First-principles data

According to MS-PBEl, a Hf3N2(10-11) slab (R-3c, rhombohedral) (t_film = 9.1 Å) has a calculated bandgap of 0.00 eV.